Q: What does r2SCAN on r2SCAN+rVV10 geometries give for a C atom (in a molecule with no bond to the surface; bonded to H, N and C; one of 2 alike) of intact adsorbed pyridine on amorphous SiO2 with a surface OH density of 4.1 nm⁻² (surface concentration Γ = 0.69 nm⁻²) (remark: one small patch, and a learned potential made the glass; the surface is metastable, as it has a lower form)?
A: The Bader charge of C (ground state) is 0.42 e, the Bader charge of C (with the core hole, counting its charge) is -0.70 e and the adsorbate's gain of Bader electrons with the core hole (which overstates the charge transfer) is 0.08.